With r2SCAN meta-GGA, we obtain for LaThSe2 (R-3m) a theoretical band gap of 0.0 eV.

With HSEsol, we obtain for Li2Sn3Br8 (C2/m, No. 12) a theoretical band gap of 3.0 eV.

With GW (G₀W₀@r²SCAN), we obtain for PdSiB2O6 (I-42d) (start: r²SCAN) a theoretical band gap of 4.6 eV.

Calculations on DyPaO4 (Fd-3m, No. 227) with r2SCAN meta-GGA (remark: 4f levels left out) yield a theoretical band gap of 3.1 eV.